Simulation summary

formula, space group, system, functional, remark, result
Ca4CuAg3Te4F4, No. 121, -, PBEsol+D3, doubtful, hole mass (harmonic mean over directions) 0.440 m_e
Mn2VGeN, No. 140, -, BEEF-vdW, doubtful, volume 11.5 Å³ per atom
Sr4SSe3, P2/c, -, HSE06, -, lattice constant a 7.610 Å; lattice constant b 8.788 Å; lattice constant c 7.607 Å; density 4.290 g/cm³; mean distance to the nearest neighbour 3.076 Å; β of the conventional cell 109.5 °
Co2Ni, I41/amd, -, PBEsol, -, elastic constant C13 194.5 GPa; elastic constant C33 336.1 GPa; elastic constant C44 174.4 GPa; largest spin moment on one atom 1.680 μB; Poisson's ratio (Hill average) 0.282; longitudinal speed of sound in a polycrystal 6.555 km/s
Y3PdZn3Si2, No. 157, "neutral Zn-on-Si antisite defect (ZnSi), 27-atom cell, from the pure elements", PBEsol, -, formation energy 1.14 eV
ThSi2-type YSi2, No. 141, "Y-site Hf (HfY), 1 in 10", r²SCAN, -, density of states within about 0.4 eV of the Fermi level 0.399 states/eV per atom
MgTiPdIn, No. 99, "In-site Cd (CdIn), 1 in 8", PBEsol, -, substitution energy 0.12 eV
KCuH2, No. 122, "Cu-site Mg (MgCu), 1 in 8", MS1, doubtful, net spin moment of the cell 1 μB
La2NiN2, I4/mmm, "O substituting for N, 1 in 10", PBEsol, -, substitution energy -3.04 eV
ScRuAl5, P4/mmm, "Au substituting for Ru, 1 in 4", WC, -, density of states within about 0.4 eV of the Fermi level 0.335 states/eV per atom
Sc2Zr2O7(110), No. 12, 10.6 Å film, HSE06, -, ionization potential 7.81 eV
MgLaNi2Ga2, No. 164, -, PET-OMat-S (machine-learned potential), -, shear modulus (Hill average) 36.25 GPa; Young's modulus (Hill average) 94.57 GPa; elastic constant C11 146.9 GPa; elastic constant C12 54.28 GPa; elastic constant C13 52.10 GPa; elastic constant C33 118.2 GPa
Cd2HgSSe2, Cmc21, -, Stillinger-Weber (force field), without LO-TO splitting, highest zone-center phonon frequency 350 cm⁻¹
Pb2Sn4Zn2SeS7, P1, -, PET-OMat-S (machine-learned potential), -, bulk modulus 22 GPa
AgTl2AsSe4, P1, "neutral H interstitial, 32-atom cell, from the pure elements", HSE06, doubtful: it includes the strain energy of another functional's geometry, formation energy 1.45 eV
La4In2O(100), No. 139, 9.8 Å film, HSE03, doubtful: it includes the strain energy of another functional's geometry, surface energy 0.85 J/m²